Computed values

An O atom (bonded to 1 In and 2 Zn at 1.94 to 2.08 Å) in amorphous In-Zn-O with In:Zn = 2:1 (defect-free, melt-quenched sample 7) was studied in r2SCAN with semicore states (remark: such values missed their lab check; a learned potential made the glass), where its quadrupole coupling C_Q of ¹⁷O equals 6.27 MHz. Within r2SCAN meta-GGA, an O atom (neighbours Ga at 1.83 Å (which has 4 O), Zn at 1.92 Å (3 O), Zn at 1.92 Å (4 O); 2.86 Å from the defect) at an O vacancy (charge 0; the missing O was bonded to 1 Ga and 2 Zn; nearest metals Ga at 1.5 Å, Zn at 1.6 Å, Zn at 1.7 Å, Zn at 3.5 Å and Zn at 3.6 Å) in amorphous Ga-Zn-O with Ga:Zn = 1:1 (remark: such values missed their lab check; a learned potential made the glass) is found to have a quadrupole coupling C_Q of ¹⁷O of 5.49 MHz and a field-gradient asymmetry η of 0.73. Within HSE06 on r2SCAN geometries, an O atom (bonded to 3 In and 1 Zn; to 3 In without the defect; 3.18 Å from the defect) at interstitial H (charge -1; as H on metal; nearest metals In at 1.9 Å, In at 2.0 Å, Zn at 2.7 Å, In at 3.2 Å and In at 3.4 Å) in amorphous In-Zn-O with In:Zn = 5:1 (remark: such values missed their lab check; a learned potential made the glass; usually not the lowest form at this charge) is found to have a quadrupole coupling C_Q of ¹⁷O of -2.69 MHz. Within LAK on r2SCAN geometries, an O atom (bonded to 1 In and 2 Zn at 1.94 to 2.15 Å) in amorphous oxide with a metal composition of In:Ga:Zn = 5:1:6 (defect-free, melt-quenched sample 7) (remark: such values missed their lab check; a learned potential made the glass) is found to have a quadrupole coupling C_Q of ¹⁷O of -3.16 MHz. An O atom (bonded to 4 In; 2.50 Å from the defect) at interstitial H (charge -1; as H on metal; nearest metals In at 1.8 Å, In at 2.0 Å, In at 3.1 Å, In at 3.2 Å and In at 3.2 Å) in am-In2O3 was studied in LAK on r2SCAN geometries (remark: such values missed their lab check; a learned potential made the glass; usually not the lowest form at this charge), where its quadrupole coupling C_Q of ¹⁷O equals -1.78 MHz. Within LAK on r2SCAN geometries, an O atom (bonded to 1 In, 1 Ga and 2 Zn; 2.80 Å from the defect) at interstitial H (charge +1; as a hydroxyl; nearest metals Ga at 2.4 Å, Ga at 2.5 Å, Zn at 2.6 Å, Zn at 2.7 Å and Ga at 2.9 Å) in amorphous oxide with a metal composition of In:Ga:Zn = 1:3:6 (remark: such values missed their lab check; a learned potential made the glass) is found to have a quadrupole coupling C_Q of ¹⁷O of -2.07 MHz. An O atom (bonded to 2 Ga and 1 Zn; 3.93 Å from the defect) at interstitial H (charge -1; as a hydroxyl; nearest metals Ga at 2.2 Å, Ga at 2.2 Å, Zn at 2.4 Å, Ga at 2.9 Å and Ga at 3.1 Å) in amorphous Ga-Zn-O with Ga:Zn = 2:1 was studied in r2SCAN meta-GGA (remark: such values missed their lab check; a learned potential made the glass; metals trap two of the electrons), where its quadrupole coupling C_Q of ¹⁷O equals 5.88 MHz and its field-gradient asymmetry η equals 0.19. An O atom (bonded to 2 In and 1 Ga; 2.65 Å from the defect) at an O vacancy holding one H (charge +1; as H on metal; the missing O was bonded to 3 In and 1 Ga; nearest metals Ga at 2.0 Å, In at 2.1 Å, In at 2.2 Å, In at 2.4 Å and In at 3.6 Å) in amorphous In-Ga oxide (In:Ga = 3:1) was studied in r2SCAN meta-GGA (remark: such values missed their lab check; a learned potential made the glass), where its quadrupole coupling C_Q of ¹⁷O equals 5.22 MHz and its field-gradient asymmetry η equals 0.83. An O atom (bonded to 2 Ga and 1 Zn at 1.84 to 1.94 Å) in amorphous Ga-Zn-O with Ga:Zn = 1:2 (defect-free, melt-quenched sample 5) was studied in r2SCAN with semicore states (remark: such values missed their lab check; a learned potential made the glass), where its quadrupole coupling C_Q of ¹⁷O equals 5.00 MHz. An O atom (bonded to 1 In and 2 Zn; 3.73 Å from the defect) at interstitial H (charge +1; as a hydroxyl; nearest metals Zn at 2.4 Å, Zn at 2.4 Å, In at 2.7 Å, In at 2.9 Å and Ga at 3.0 Å) in amorphous oxide with a metal composition of In:Ga:Zn = 3:1:1 was studied in LAK on r2SCAN geometries (remark: such values missed their lab check; a learned potential made the glass), where its quadrupole coupling C_Q of ¹⁷O equals 4.92 MHz. Within r2SCAN meta-GGA, an O atom (bonded to 1 In and 2 Ga; 3.45 Å from the defect) at interstitial H (charge +1; as a hydroxyl; nearest metals Ga at 2.5 Å, In at 2.6 Å, In at 2.8 Å, In at 3.1 Å and In at 3.3 Å) in amorphous oxide with a metal composition of In:Ga:Zn = 3:2:1 (remark: such values missed their lab check; a learned potential made the glass) is found to have a quadrupole coupling C_Q of ¹⁷O of -4.53 MHz and a field-gradient asymmetry η of 0.79. An O atom (bonded to 2 Ga and 1 Zn; to 1 In, 2 Ga and 1 Zn without the defect; 3.48 Å from the defect) at an O vacancy (charge 0; the missing O was bonded to 2 In, 1 Ga and 1 Zn; nearest metals In at 1.8 Å, Zn at 1.9 Å, In at 2.3 Å, Zn at 3.2 Å and Ga at 3.2 Å) in amorphous oxide with a metal composition of In:Ga:Zn = 1:3:2 was studied in r2SCAN meta-GGA (remark: such values missed their lab check; a learned potential made the glass; includes a lasting rearrangement of the glass), where its quadrupole coupling C_Q of ¹⁷O equals 4.03 MHz and its field-gradient asymmetry η equals 0.64. Within r2SCAN with semicore states, an O atom (bonded to 3 Ga at 1.87 to 2.15 Å) in amorphous In-Ga-O with In:Ga = 1:2 (defect-free, melt-quenched sample 7) (remark: such values missed their lab check; a learned potential made the glass) is found to have a quadrupole coupling C_Q of ¹⁷O of 4.41 MHz. Within r2SCAN with semicore states, an O atom (bonded to 1 Ga and 3 Zn at 1.88 to 2.07 Å) in amorphous oxide with a metal composition of In:Ga:Zn = 2:3:1 (defect-free, melt-quenched sample 5) (remark: such values missed their lab check; a learned potential made the glass) is found to have a quadrupole coupling C_Q of ¹⁷O of -2.02 MHz. Within r2SCAN with semicore states, an O atom (bonded to 2 Ga at 1.78 to 1.80 Å) in amorphous In-Ga-O with In:Ga = 1:5 (defect-free, melt-quenched sample 3) (remark: such values missed their lab check; a learned potential made the glass) is found to have a quadrupole coupling C_Q of ¹⁷O of 4.48 MHz. An O atom (bonded to 1 In and 2 Ga at 1.85 to 2.16 Å) in amorphous In-Ga oxide (In:Ga = 1:1) (defect-free, quenched sample 8) was studied in r2SCAN with semicore states (remark: such values missed their lab check; a learned potential made the glass; the sign means little, as η is near 1), where its quadrupole coupling C_Q of ¹⁷O equals -4.61 MHz. An O atom (bonded to 1 In, 2 Ga and 1 Zn at 1.95 to 2.33 Å) in amorphous oxide with a metal composition of In:Ga:Zn = 1:4:1 (defect-free, melt-quenched sample 7) was studied in LAK on r2SCAN geometries (remark: such values missed their lab check; a learned potential made the glass), where its quadrupole coupling C_Q of ¹⁷O equals 1.45 MHz. Within LAK on r2SCAN geometries, an O atom (bonded to 1 In, 1 Ga and 1 Zn; 3.29 Å from the defect) at an O vacancy holding one H (charge -1; as H on metal; the missing O was bonded to 1 In, 1 Ga and 1 Zn; nearest metals Ga at 1.6 Å, Zn at 1.7 Å, In at 2.5 Å, Zn at 3.2 Å and Ga at 3.2 Å) in amorphous oxide with a metal composition of In:Ga:Zn = 1:2:1 (remark: such values missed their lab check; a learned potential made the glass; metals trap two of the electrons, and in HSE06 such forms are almost never as stable as charge +1) is found to have a quadrupole coupling C_Q of ¹⁷O of 4.97 MHz. Within LAK on r2SCAN geometries, an O atom (bonded to 3 In and 1 Ga at 1.91 to 2.46 Å) in amorphous In-Ga-O with In:Ga = 2:1 (defect-free, melt-quenched sample 4) (remark: such values missed their lab check; a learned potential made the glass; the sign means little, as η is near 1) is found to have a quadrupole coupling C_Q of ¹⁷O of -2.27 MHz. Within LAK on r2SCAN geometries, an O atom (bonded to 3 Ga; 3.51 Å from the defect) at interstitial H (charge -1; as a hydroxyl; nearest metals Ga at 2.5 Å, Zn at 2.5 Å, Ga at 2.6 Å, Ga at 2.7 Å and Ga at 2.9 Å) in amorphous Ga-Zn-O with Ga:Zn = 5:1 (remark: such values missed their lab check; a learned potential made the glass; metals trap two of the electrons) is found to have a quadrupole coupling C_Q of ¹⁷O of 4.77 MHz. Within r2SCAN meta-GGA, an O atom (bonded to 1 In and 3 Zn; 3.53 Å from the defect) at an O vacancy (charge +2; the missing O was bonded to 1 In and 3 Zn; nearest metals Zn at 2.3 Å, Zn at 2.3 Å, Zn at 2.5 Å, In at 2.5 Å and Zn at 3.1 Å) in amorphous In-Zn-O with In:Zn = 1:3 (remark: such values missed their lab check; a learned potential made the glass; includes a lasting rearrangement of the glass) is found to have a quadrupole coupling C_Q of ¹⁷O of -2.99 MHz and a field-gradient asymmetry η of 0.77. An O atom (bonded to 2 In and 2 Zn; 3.65 Å from the defect) at interstitial H (charge -1; as H on metal; nearest metals Zn at 1.7 Å, Zn at 1.8 Å, In at 2.9 Å, Zn at 3.0 Å and Zn at 3.2 Å) in amorphous In-Zn oxide (In:Zn = 1:2) was studied in r2SCAN meta-GGA (remark: such values missed their lab check; a learned potential made the glass; usually not the lowest form at this charge), where its quadrupole coupling C_Q of ¹⁷O equals 1.64 MHz and its field-gradient asymmetry η equals 0.16. An O atom (bonded to 3 In and 1 Ga; 2.98 Å from the defect) at interstitial H (charge -1; as H on metal; nearest metals Zn at 1.6 Å, Ga at 1.8 Å, In at 2.8 Å, In at 3.1 Å and In at 3.3 Å) in amorphous In-Ga-Zn oxide (In:Ga:Zn = 2:1:2) was studied in LAK on r2SCAN geometries (remark: such values missed their lab check; a learned potential made the glass; usually not the lowest form at this charge), where its quadrupole coupling C_Q of ¹⁷O equals 4.03 MHz. An O atom (bonded to 2 In and 2 Zn; 3.59 Å from the defect) at an O vacancy holding one H (charge +1; as H on metal; the missing O was bonded to 3 In and 1 Zn; nearest metals Zn at 1.8 Å, In at 2.2 Å, In at 2.3 Å, In at 2.8 Å and In at 2.9 Å) in amorphous In-Zn-O with In:Zn = 1:1 was studied in r2SCAN meta-GGA (remark: such values missed their lab check; a learned potential made the glass), where its quadrupole coupling C_Q of ¹⁷O equals 1.67 MHz and its field-gradient asymmetry η equals 0.81. An O atom (bonded to 3 Ga at 1.85 to 2.02 Å) in am-Ga2O3 (defect-free, melt-quenched sample 5) was studied in LAK on r2SCAN geometries (remark: such values missed their lab check; a learned potential made the glass), where its quadrupole coupling C_Q of ¹⁷O equals 5.76 MHz. Within r2SCAN meta-GGA, an O atom (bonded to 2 In, 1 Ga and 1 Zn; 3.10 Å from the defect) at an O vacancy with one H 4.1 Å away (charge +1; as H on metal; the missing O was bonded to 2 Ga and 1 Zn; the metals nearest to the vacant site are Zn at 2.0 Å, Ga at 2.5 Å, Ga at 3.3 Å, In at 3.6 Å and In at 3.7 Å) in InGaZnO4 (amorphous, low density, 4.75 g/cm³) (remark: such values missed their lab check; a learned potential made the glass; includes a lasting rearrangement of the glass; the sign means little, as η is near 1) is found to have a quadrupole coupling C_Q of ¹⁷O of 3.32 MHz and a field-gradient asymmetry η of 0.96. Within LAK on r2SCAN geometries, an O atom (bonded to 3 In and 1 Zn; 3.47 Å from the defect) at an O vacancy (charge 0; the missing O was bonded to 3 In and 1 Zn; nearest metals In at 2.1 Å, In at 2.1 Å, Zn at 2.6 Å, In at 2.9 Å and Zn at 3.7 Å) in amorphous oxide with a metal composition of In:Ga:Zn = 10:1:1 (remark: such values missed their lab check; a learned potential made the glass) is found to have a quadrupole coupling C_Q of ¹⁷O of 1.81 MHz. An O atom (bonded to 1 Ga and 2 Zn; 3.30 Å from the defect) at interstitial H (charge -1; as H on metal; nearest metals Ga at 1.7 Å, Zn at 2.2 Å, In at 2.2 Å, Zn at 2.8 Å and In at 3.1 Å) in amorphous oxide with a metal composition of In:Ga:Zn = 1:1:2 was studied in LAK on r2SCAN geometries (remark: such values missed their lab check; a learned potential made the glass; usually not the lowest form at this charge), where its quadrupole coupling C_Q of ¹⁷O equals 4.02 MHz. An O atom (bonded to 4 Zn; 2.81 Å from the defect) at an O vacancy (charge 0; the missing O was bonded to 1 Ga and 3 Zn; nearest metals Zn at 1.5 Å, Zn at 1.6 Å, Zn at 1.6 Å, Ga at 2.6 Å and Zn at 3.2 Å) in amorphous Ga-Zn-O with Ga:Zn = 1:5 was studied in HSE06 on r2SCAN geometries (remark: such values missed their lab check; a learned potential made the glass), where its quadrupole coupling C_Q of ¹⁷O equals 1.36 MHz. Within r2SCAN with semicore states, an O atom (bonded to 4 Zn at 1.96 to 2.08 Å) (the lower in coupling of 2 such) in amorphous In-Zn-O with In:Zn = 1:5 (defect-free, melt-quenched sample 5) (remark: such values missed their lab check; a learned potential made the glass) is found to have a quadrupole coupling C_Q of ¹⁷O of -3.44 MHz. An O atom (bonded to 1 In and 2 Zn at 1.92 to 2.13 Å) in amorphous oxide with a metal composition of In:Ga:Zn = 1:1:4 (defect-free, melt-quenched sample 6) was studied in r2SCAN with semicore states (remark: such values missed their lab check; a learned potential made the glass), where its quadrupole coupling C_Q of ¹⁷O equals 4.28 MHz.